DFT results

crystal; symmetry; system; method; remark; Ir-rich equilibrium activation enthalpy of diffusion via V_Ir, with its most stable site as the zero of energy [eV]; equilibrium activation energy for diffusion by the Ir vacancy mechanism, relative to its most stable site (O-rich limit) [eV]
IrO₂; P4₂/mnm, no. 136; Ti impurity, element-rich limits at μ_i = μ_i(pure element) or where a vacancy formation energy reaches zero, other compounds neglected; optB86b-vdW on r²SCAN geometries; "the same calculation in r2SCAN missed its lab check; this route is in doubt"; 7.53; 4.69